Simulation summary

PuRh2Si2 in I4/mmm
functional: r2SCAN
remark: not the ground state; doubtful: the cells may be in different spin or electronic states, so their differences needn't come from the stated change
magnetization M: 1.07 Bohr magnetons per atom

TaNbW2 in Pmmm, +3% biaxial strain in the (001) plane
functional: SG4
density of electronic states g(E) within roughly 0.2 eV on either side of the Fermi level: 0.680 states/eV per atom
average vF: 6.671 10⁵ m/s
strain energy per atom: 27.32 meV atom⁻¹
half-trace of the in-plane stress tensor (compression negative): 9.271 GPa

ZrSnS2Te2 in P-3m1
functional: BEEF-vdW
elastic stiffness constant C44: 1.75 GPa
ν (Hill average): 0.286

NpGa3 in P4/mmm, uniaxial ε_[110] = +2.25%, ε⊥ = 0
functional: PET-OMat-S (machine-learned potential)
remark: not the ground state
strain energy per atom: 3.919 meV atom⁻¹
axial stress under uniaxial loading (tensile positive): 2.707 GPa